Computed values

compound	space group	system	method	Si Bader charge (mean of 2 atoms, 3.3 Å from defect centre) [e]	atoms-in-molecules (AIM) charge of one oxygen atom 3.4 Å from the defect's center [e]	atoms-in-molecules (AIM) charge of one oxygen atom 3.6 Å from the defect's center [e]	O Bader charge (mean of 2 atoms, 3.8 Å from defect centre) [e]	atoms-in-molecules (AIM) charge of one oxygen atom 3.9 Å from the defect's center [e]	atoms-in-molecules (AIM) charge of one oxygen atom 4.2 Å from the defect's center [e]
alpha-quartz SiO2	P3221	B on Si's site next to F on O's site, charge 0	DFT-r2SCAN	3.23	-1.61	-1.61	-1.62	-1.62	-1.62